a-Si3N4 surface bearing 4.3 NH2 groups and 4.3 NH groups per nm², reaction [C5H7O2]* + Ru(tmm)(CO)3 → [C5H7O2]Ru(tmm)(CO)2* + CO (Ru(tmm)(CO)3 = tricarbonyl(trimethylenemethane)ruthenium) at a full inhibitor layer of acetylacetone (enol) (bound by Hacac + NH2* → C5H7O2* + NH3; 3.4 per nm²), less one molecule per cell,, 1.16 nm² surface unit cell, gas-phase pressure of 10 Pa
functional: transition-state theory on r²SCAN+rVV10
remark: not checked against measurements; an unconfirmed saddle; its edge-sharing tetrahedra may be unusually reactive; one patch of a glass that a learned potential made; the slab has a lower form; with estimated vibrations
Arrhenius activation energy of the reaction from the adsorbed state at 250 °C: 1.83 eV
log10(A / s⁻¹) for the reaction from the adsorbed state at 250 °C: 13.5
log10 of the forward rate constant from the adsorbed state (s⁻¹) at 250 °C: -4.1
log k_b (base 10, backward reaction, s⁻¹) at 250 °C: 5.8
log10 of the reaction probability per surface collision at 250 °C: -16.4